DFT results

compound, space group, theory, remark, energy of mixing from MnCuIn4 and MnAuIn4 in the I422 structure [meV/atom]
Mn2CuAuIn8, "P422, tetragonal", MS2, not the ground state; doubtful: it includes the strain energy of another functional's geometry, -3.158